Calculated properties

NbB2 (space group P6/mmm), Na migration by the vacancy mechanism, on Nb's site, paired with a vacancy of Nb by DFT (r2SCAN) (remark: this method missed its lab check; the ideal crystal is unstable in this method) → activation energy of diffusion at a fixed vacancy concentration 6.28 eV